At the r2SCAN+rVV10 level, the reaction PH3(g) → PH2* + H* (dissociative adsorption; PH2 goes to the Al atom and H to the Sb atom) at two bonded surface atoms (bare Al and bare Sb) on clean (110) face of AlSb (1.61 nm² surface cell) shows a Bader charge of the reacting Sb atom at the transition state of -1.06 e, a Bader charge of the reacting Al atom at the transition state of 1.88 e, a Bader charge of the reacting P atom at the transition state of 0.60 e and a Bader charge of the reacting H atom at the transition state of -0.41 e.
At the r2SCAN+rVV10 level, the reaction SiH4(g) → SiH3* + H* (dissociative adsorption; SiH3 goes to the Sb atom and H to the In atom) at two bonded surface atoms (bare In and bare Sb) on clean (110) face of InSb (1.80 nm² surface cell) shows a Bader charge of the reacting Sb atom at the transition state of -0.54 e, a Bader charge of the reacting In atom at the transition state of 0.56 e, a Bader charge of the reacting Si atom at the transition state of 2.47 e and a Bader charge of the reacting H atom at the transition state of -0.68 e.